{"compound": "PtAlO₄ (platinum aluminum oxide)", "space_group": "I4₁md", "method": "OFR2", "electronic density of states near the Fermi level (within about 0.4 eV) [states/eV per atom]": 0.453}
{"compound": "ordered CaNiSi₀.₇₅Ge₀.₂₅", "space_group": "R3", "system": "(0001) biaxial strain, ε∥ = +4.5%, ε⊥ = 0", "method": "DFT-PBEsol", "electronic density of states near the Fermi level (within about 0.4 eV) [states/eV per atom]": 0.423, "strain-induced change in total energy [meV per atom]": 39.30, "average of the two in-plane principal stresses (tension taken as positive) [GPa]": 6.653}
{"compound": "ScAl₄B₃N₈", "space_group": "P3m1", "method": "r2SCAN-L", "electronic density of states near the Fermi level (within about 0.4 eV) [states/eV per atom]": 0.262}
{"compound": "W₃Se₄ (tungsten selenide)", "space_group": "P6₃/m", "system": "fixed Nb₃Se₄ cell", "method": "DFT-r2SCAN", "remark": "doubtful: the average over energy may be far from the value at the Fermi level itself, and can even change the other way", "electronic density of states near the Fermi level (within about 0.4 eV) [states/eV per atom]": 0.596}
{"compound": "Mo₂Co₄PtGeSi₄", "space_group": "I4mm", "method": "MS1", "electronic density of states near the Fermi level (within about 0.4 eV) [states/eV per atom]": 0.518, "spin polarisation of the electronic states near the Fermi level [%]": 13.08, "largest atomic spin magnetic moment [μ_B]": 0.893}
{"compound": "La-Cu-Sn compound LaCu₄Sn₂", "space_group": "I4/mcm", "system": "fixed SrCu₄Sn₂ cell", "method": "HISS", "electronic density of states near the Fermi level (within about 0.4 eV) [states/eV per atom]": 0.215}
{"compound": "VHf₃S₄Te₄", "space_group": "P3m1", "method": "TPSS", "electronic density of states near the Fermi level (within about 0.4 eV) [states/eV per atom]": 0.386, "spin polarisation of the electronic states near the Fermi level [%]": 37.08, "largest atomic spin magnetic moment [μ_B]": 1.379}
{"compound": "Rh₁₀HfGe₅ (rhodium hafnium germanide)", "space_group": "Pm", "method": "DFT-r2SCAN", "electronic density of states near the Fermi level (within about 0.4 eV) [states/eV per atom]": 0.456}
{"compound": "Ta2Ir5RuC4", "space_group": "I4/mmm", "method": "DFT-r2SCAN", "electronic density of states near the Fermi level (within about 0.4 eV) [states/eV per atom]": 0.384}
{"compound": "Cu-Co compound Cu₅Co₇", "space_group": "P3m1", "system": "fixed Ru₅Co₇ cell", "method": "MGGAC", "electronic density of states near the Fermi level (within about 0.4 eV) [states/eV per atom]": 0.673, "spin polarisation of the electronic states near the Fermi level [%]": -57.03, "largest atomic spin magnetic moment [μ_B]": 2.042}
{"compound": "ScFeSi (scandium iron silicide)", "space_group": "Pnma", "method": "DFT-HSE06", "electronic density of states near the Fermi level (within about 0.4 eV) [states/eV per atom]": 0.622}
{"compound": "Ba₃Sr₂CaPd₃Ag₃", "space_group": "C2", "system": "-2% (100) biaxial strain", "method": "DFT-HSE06", "electronic density of states near the Fermi level (within about 0.4 eV) [states/eV per atom]": 0.433, "strain-induced change in total energy [meV per atom]": 4.804, "average of the two in-plane principal stresses (tension taken as positive) [GPa]": -1.261}
{"compound": "Cu₂TiO₄ (copper titanium oxide)", "space_group": "Fd3̄m", "method": "optB88-vdW", "remark": "doubtful: the run may have ended in a false, metastable or unconverged electronic or spin state", "electronic density of states near the Fermi level (within about 0.4 eV) [states/eV per atom]": 0.995, "largest atomic spin magnetic moment [μ_B]": 0.001}
{"compound": "Ni₉ZnSb₂ (nickel zinc antimonide)", "space_group": "I4/mmm", "system": "I4/mmm chemical order, 56% hetero-pairs", "method": "r2SCAN+rVV10", "electronic density of states near the Fermi level (within about 0.4 eV) [states/eV per atom]": 0.775}
{"compound": "In6PN2Sb3", "space_group": "Cm", "method": "vdW-DF-cx", "electronic density of states near the Fermi level (within about 0.4 eV) [states/eV per atom]": 0.224}
{"compound": "β-NbPt₃", "system": "-3.6% (010) biaxial strain", "method": "DFT-r2SCAN", "electronic density of states near the Fermi level (within about 0.4 eV) [states/eV per atom]": 0.484, "strain-induced change in total energy [meV per atom]": 62.94, "average of the two in-plane principal stresses (tension taken as positive) [GPa]": -17.15}